Fe1 Nb1 O6 Pb2 [Fm-3m, no. 225], on the lattice of Pb2AlNbO6
functional: MS2
net magnetization: 0.10 μB/atom

Ag6 In1 Ni2 [Immm, no. 71]
functional: DFT (r2SCAN)
mass per unit volume: 10.09 g/cm³
mean NN distance: 2.730 Å
lattice parameter a: 4.034 Å
lattice parameter b: 8.411 Å
c lattice constant: 8.533 Å
average Ni-site bond length (12 nearest neighbors): 2.807 Å

F6 Mn1 Sr2 [Cmce, no. 64]
functional: PBEsol+DMFT
largest persistent d-electron local moment in the paramagnet: 4.919 μB
max. d-shell μ_inst: 4.927 μB

PdNSe2F6 [Cmmm]
functional: SOGGA
remark: doubtful: it includes the strain energy of another functional's geometry
ΔEf: -0.80 eV per atom

Al3 Cu5 Ir4 [P3m1, no. 156]
functional: hybrid DFT (HSE06)
calculated bandgap: 0.00 eV

Ag1 Co7 Ta4 [R-3m, no. 166], -2% uniaxial strain along [1-100]
functional: DFT-PBEsol
cell volume per atom: 12.7 Å³ per atom

Ag3 P11 [Cm, no. 8]
functional: PBE0
calculated Eg^dir: 2.575 eV

Ag1 Al5 Ni2 [Imm2, no. 44]
functional: EAM (force field)
remark: doubtful: it relaxed to a cell whose proportions differ from the given one's by over 8%
compression modulus: 102 GPa

ordered Hf0.75Zr0.25S2 [R-3m, no. 166]
functional: HSE06+D3
cell volume per atom: 23.3 Å³ per atom

As4 Ga3 In4 Sb3 [R3m, no. 160], at 4 GPa
functional: hybrid DFT (HSE06)
calculated Eg^dir: 0.790 eV

In1 N1 V2 [R3m, no. 160]
functional: DFT-PBEsol
electronic density of states near the Fermi level (within about 0.2 eV): 0.748 states/eV per atom
Fermi velocity averaged over the Fermi surface: 2.923 10⁵ m/s

Fe1 Mn3 Ni2 [P4/mmm, no. 123]
functional: OFR2
electronic density of states near the Fermi level (within about 0.2 eV): 0.693 states/eV per atom
DOS spin polarization near EF: 9.57 %
largest atomic spin magnetic moment: 3.577 μB